{"compound": "VReSTe3", "space_group": "P3m1", "method": "rVV10", "density of states within about 0.2 eV of the Fermi level [states/eV per atom]": 1.014}
{"compound": "Cu2ScAlO4", "space_group": "C2/m", "method": "PBE", "electron effective mass [m_e]": 0.64}
{"compound": "InCuGa2O4", "space_group": "P-6m2", "method": "MACE-MPA-0+D3(BJ) (machine-learned potential)", "bulk modulus [GPa]": 144}
{"compound": "cubic ZrC", "method": "PBE", "bulk modulus [GPa]": 225, "experiment": "bulk modulus = 220 GPa (single crystal, 298 K)"}
{"compound": "pseudobrookite-type MgTi2O5", "system": "external pressure of 5 GPa", "method": "BLYP", "remark": "doubtful", "electron effective mass [m_e]": 1.75}
{"compound": "AuBSe2", "space_group": "P3m1", "system": "biaxially strained by -3% in the (0001) plane", "method": "PBE+D3(BJ)", "density of states within about 0.2 eV of the Fermi level [states/eV per atom]": 0.216, "energy relative to the unstrained cell [meV/atom]": 26.10, "mean in-plane stress, positive in tension [GPa]": -7.933}
{"compound": "ZrHfO4", "space_group": "P2/c", "method": "r2SCAN", "remark": "doubtful", "hole mass (harmonic mean over directions) [m_e]": 1.143}
{"compound": "Li2CoGeO4", "space_group": "P2/m", "system": "+2% [010] uniaxial strain", "method": "PBEsol", "remark": "doubtful", "density of states within about 0.2 eV of the Fermi level [states/eV per atom]": 0.377}